crystal  system  functional  remark  ionization rate constant K_iz for Maxwellian electrons at T_e = 2 eV [m³/s]  ionization rate constant K_iz for Maxwellian electrons at T_e = 3 eV [m³/s]  ionization rate constant K_iz for Maxwellian electrons at T_e = 5 eV [m³/s]  ionization rate constant K_iz for Maxwellian electrons at T_e = 10 eV [m³/s]
gaseous Zr(OMe)4  name: tetramethoxozirconium  binary-encounter-Bethe (BEB) theory on Hartree-Fock orbitals with an ωB97M-V threshold  not checked against measurements; Hartree-Fock's electronic state may differ from DFT's  4.4e-16  3.6e-15  2.4e-14  1.3e-13
gaseous TaF4(NCO)  name: tetrafluoro(isocyanato)tantalum  binary-encounter-Bethe (BEB) theory on Hartree-Fock orbitals with an ωB97M-V threshold  not checked against measurements; Hartree-Fock's electronic state may differ from DFT's  3.3e-17  4.5e-16  4.9e-15  4e-14
gaseous Sc(OH)3  name: trihydroxoscandium  binary-encounter-Bethe (BEB) theory on Hartree-Fock orbitals with an ωB97M-V threshold  not checked against measurements; Hartree-Fock's electronic state may differ from DFT's  1.1e-16  1.2e-15  8.9e-15  5.2e-14
gaseous ZrCl3(NHMe)  name: trichloro(methylamido)zirconium  binary-encounter-Bethe (BEB) theory on Hartree-Fock orbitals with an ωB97M-V threshold  not checked against measurements; Hartree-Fock's electronic state may differ from DFT's  2.8e-16  2.8e-15  2.1e-14  1.2e-13
gaseous In(SiH3)3  name: tris(silyl)indium  binary-encounter-Bethe (BEB) theory on Hartree-Fock orbitals with an ωB97M-V threshold  not checked against measurements  8.6e-16  5.8e-15  3.2e-14  1.5e-13
gaseous FeS2  name: iron disulfide  binary-encounter-Bethe (BEB) theory on Hartree-Fock orbitals with an ωB97M-V threshold  not checked against measurements; its ionization threshold is unsure; Hartree-Fock's electronic state may differ from DFT's; a ground state's spin is unsure; spin-contaminated  4.3e-16  3.2e-15  1.9e-14  8.5e-14
gaseous Ta(NtBu)F2  name: (tert-butylimido)difluorotantalum  binary-encounter-Bethe (BEB) theory on Hartree-Fock orbitals with an ωB97M-V threshold  not checked against measurements; Hartree-Fock's electronic state may differ from DFT's  3.9e-16  3e-15  2e-14  1.1e-13
gaseous GaCl(NEt2)  name: chloro(diethylamido)gallium  binary-encounter-Bethe (BEB) theory on Hartree-Fock orbitals with an ωB97M-V threshold  not checked against measurements  4.9e-16  3.7e-15  2.4e-14  1.3e-13